- bare MgO(100), F atom (in F5W; bonded to W, and to Mg of the surface; one of 3 alike) of the adsorbed product of the step WF6 → WF5* + F*, coverage 0.71 per nm²: PBEsol ΔSCF on r2SCAN+rVV10 geometries (remark: its lab check passed, but had no case like this; the product may have lower forms) E_B(F 1s) (adsorbate-free surface E_vac = 0, calibrated to one experimental line) 689.41 eV
- bare AlN(10-10), F atom (bonded to C; one of 4 alike) of intact adsorbed hexafluoroacetylacetone (enol), coverage 1.08 per nm²: HSE06 ΔSCF on r2SCAN+rVV10 geometries (remark: its lab check passed, but had no case like this; at best metastable, as a reacted form is lower) E_B(F 1s) (adsorbate-free surface E_vac = 0, calibrated to one experimental line) 694.06 eV